- In$_{4}$Se$_{8}$Sn (space group R3m): GW (G0W0 from HSE06) theoretical band gap 0.8 eV
- Sc2OTe2 (space group C2/m): DFT-r2SCAN magnetic moment 0.0 μB per atom
- O$_{4}$ReSr (101) (space group I4$_{1}$/a): DFT-r2SCAN surface energy 0.8 J/m²
- Te$_{3}$ThTl$_{2}$ (space group C2/m): HSE06, with r²SCAN's spin-orbit correction theoretical band gap in the cell 1.56 eV
- perovskite CaNbO$_{3}$ (210): DFT-r2SCAN surface energy 1.4 J/m²
- B$_{2}$C$_{3}$Ni$_{2}$Th$_{3}$ (112) (space group I4/mmm), spin polarisation off: DFT-r2SCAN surface energy 1.3 J/m²
- Al$_{4}$As$_{4}$CdS (space group Cm): r²SCAN+rVV10 density 3.98 g/cm³, energy above competing phases 4 meV/atom, cohesive energy 3.82 eV/atom
- Cu$_{2}$S$_{2}$Sr (space group P-3m1): AFQMC on cohesion (with the RPA's size correction) cohesive energy by AFQMC 4.05 eV per atom, share of the cohesive energy that comes from correlation 42 %
- Ag$_{2}$F$_{7}$Sn (space group C2/c): r²SCAN+rVV10 bulk modulus 20 GPa
- Ge$_{3}$NdV (21-30) (space group P6$_{3}$/mmc): DFT-r2SCAN surface energy 1.2 J/m²
- AlInN$_{2}$ (100) (space group Pna2$_{1}$): DFT-r2SCAN surface energy 1.9 J/m²
- CNTh$_{2}$ (space group R-3m): DFT-r2SCAN bulk modulus 170 GPa